DFT results

1. AbA-BcB-stacked parallel H-MoTe2 bilayer, under a vertical pressure of 0.5 GPa, sites lettered from the bottom, anions in capitals: rev-vdW-DF2 with spin-orbit coupling (remark: not checked against measurements) energy difference between the two topmost valence bands at K 81 meV, average electrostatic potential at the top-layer atoms relative to the bottom-layer atoms -62.7 mV
2. parallel-stacked bilayer WS2 in AbA BcB registry, at -4% biaxial strain, sites lettered from the bottom, anions in capitals: rev-vdW-DF2 with spin-orbit coupling (remark: not checked against measurements) energy difference between the two topmost valence bands at K 53 meV, average electrostatic potential at the top-layer atoms relative to the bottom-layer atoms -43.9 mV